First-principles data

the Ta-Co compound Ta4Co5 [I4/mmm, tetragonal] was studied in r2SCAN, where its B_0 equals 220 GPa. barium gallium oxide (Ba3Ga4O9) [P-1, triclinic] was studied in r2SCAN, where its elastic constant C11 equals 116 GPa, its elastic constant C12 equals 52.3 GPa, its elastic constant C13 equals 65.9 GPa, its elastic constant C22 equals 126 GPa, its elastic constant C23 equals 52.1 GPa and its elastic constant C33 equals 127 GPa. lithium protactinium vanadium sulfide (Li3PaV2S6) [C2/m, monoclinic] was studied in r2SCAN, where its volume per atom equals 17.6 Å^3/atom. Within r2SCAN, LaNiGa2 [Cmmm] is found to have a hyperbolic window width of 0.00 eV and a mean imaginary dielectric constant ε₂ due to interband transitions at wavelengths of 800 to 2500 nm of 28. Within r2SCAN+rVV10, Sr2CdAs2 [Cmc21] is found to have a hydrostatic pressure coefficient of the energy gap of 66.2 meV/GPa, a theoretical change in band gap per unit volumetric strain of -2.89 eV, a theoretical V(∂E_g^dir/∂V) of -2.89 eV and a bulk modulus (K) of 43.7 GPa. C15H18Cl2O3 [P-1, triclinic] was studied in r2SCAN+rVV10, where its formation energy per atom equals -0.26 eV atom⁻¹. Within r2SCAN+rVV10, RuAg3I2Cl6 [C2/m, monoclinic] is found to have a magnetic moment of 0.00 μB per atom. the La-Rh-Zn compound LaRh4Zn8 [I4/mmm, tetragonal] was studied in r2SCAN, where its volume per atom equals 15.7 Å^3/atom. HfTi2Al2 [P4/mbm] was studied in r2SCAN, where its bare plasma frequency ω_pl equals 1.48 eV, its square root of the mean-square Fermi velocity equals 1.59 ×10⁵ m/s, its ρλ equals 39.1 ×10⁻¹⁶ Ω m², its lowest plasma frequency ω_p equals 1.21 eV, its ω_p,max equals 1.92 eV and its ρλ along the most favorable axis equals 27.8 ×10⁻¹⁶ Ω m². CoPdGe2 [Pmc21] was studied in r2SCAN, where its largest on-site spin moment (sphere-integrated) equals 0.66 Bohr magnetons. Within r2SCAN+rVV10, ordered Rb0.25K0.5Na0.25Cl [Cmcm, orthorhombic] is found to have an average Bader charge of Rb of 0.87 e, an average Bader charge of K of 0.85 e, an average Bader charge of Na of 0.86 e and an average Bader charge of Cl of -0.86 e. rubidium actinium titanium sulfide (RbAcTiS4) [P21/m, monoclinic] was studied in r2SCAN+rVV10, where its volume per atom equals 28.9 Å^3/atom.